First-principles data

compound; case; theory; ΔE vs. the undeformed cell [meV atom⁻¹]; uniaxial tensile stress (negative in compression) [GPa]
AuCu3-type ScIn₃; uniaxial strain ∥ [111]: -1.2%; PET-OMat-S (machine-learned potential); 0.564; -0.653